ordered CdTe0.75Se0.25 in Pmm2 | HSE06 + spin-orbit coupling | intrinsic conductivity normalised by the relaxation time τ at 600 K: 3.8e-05 ×10¹⁸ per Ω m s | intrinsic conductivity normalised by the relaxation time τ at 900 K: 0.0031 ×10¹⁸ per Ω m s
Ba2YInS5 (barium yttrium indium sulfide) in Cmc2_1 | r2SCAN+rVV10 | average volume per atom: 26.5 Å³ per atom
intermetallic PtSn4 in Ccce | r2SCAN | one-dimensional rms displacement of Pt atoms at 298 K: 0.086 Å | one-dimensional rms displacement of Sn atoms at 298 K: 0.098 Å
SrPtO3 (strontium platinum oxide) in Cmcm, positive charge carriers (holes) | HSE06 + spin-orbit coupling | S at carrier concentration 1e+18 cm⁻³ and T = 600 K: 815 uV/K | S at carrier concentration 1e+19 cm⁻³ and T = 600 K: 617 uV/K | S at carrier concentration 1e+20 cm⁻³ and T = 600 K: 418 uV/K | S at carrier concentration 1e+21 cm⁻³ and T = 600 K: 220 uV/K
PbFCl-type PbIF, positive charge carriers (holes) | r2SCAN + spin-orbit coupling | S at carrier concentration 1e+18 cm⁻³ and T = 600 K: 658 uV/K | S at carrier concentration 1e+19 cm⁻³ and T = 600 K: 461 uV/K | S at carrier concentration 1e+20 cm⁻³ and T = 600 K: 278 uV/K | S at carrier concentration 1e+21 cm⁻³ and T = 600 K: 147 uV/K
ordered BaZr0.75Ti0.25O3 in I4mm, positive charge carriers (holes) | HSE06 + spin-orbit coupling | S at carrier concentration 1e+18 cm⁻³ and T = 900 K: 836 uV/K | S at carrier concentration 1e+19 cm⁻³ and T = 900 K: 638 uV/K | S at carrier concentration 1e+20 cm⁻³ and T = 900 K: 440 uV/K | S at carrier concentration 1e+21 cm⁻³ and T = 900 K: 242 uV/K
β-LaB5O9 | r2SCAN | lattice vibrational free energy at 50 K: 121 meV atom⁻¹ | lattice vibrational free energy at 100 K: 120 meV atom⁻¹ | lattice vibrational free energy at 200 K: 115 meV atom⁻¹ | lattice vibrational free energy at 298 K: 105 meV atom⁻¹ | lattice vibrational free energy at 600 K: 49 meV atom⁻¹ | lattice vibrational free energy at 1000 K: -71 meV atom⁻¹
BiTeO4 in Cc | r2SCAN | nearest-neighbour Te–O distance: 1.89 Å | nearest-neighbour Bi–O distance: 2.19 Å